Task: estimate the r2SCAN+U, quasi-harmonic to first order result for monoclinic BaSr₁₁Fe₈O₂₄ (C2/m, monoclinic).
Answer: r2SCAN+U mean linear CTE at 300 K 11.7 ppm/°C, r²SCAN+U average coefficient of linear thermal expansion between 300 and 1000 K 13.0 ppm/°C, average Grüneisen parameter at 300 K (r2SCAN+U) 1.66 and r2SCAN+U thermal pressure coefficient at 300 K 4.09 MPa/K

Task: estimate the r2SCAN+U, quasi-harmonic to first order result for orthorhombic CoSO₄ (Cmcm, orthorhombic).
Answer: r2SCAN+U mean linear CTE at 300 K 8.4 ppm/°C, r²SCAN+U average coefficient of linear thermal expansion between 300 and 1000 K 9.6 ppm/°C, average Grüneisen parameter at 300 K (r2SCAN+U) 0.79 and r2SCAN+U thermal pressure coefficient at 300 K 1.90 MPa/K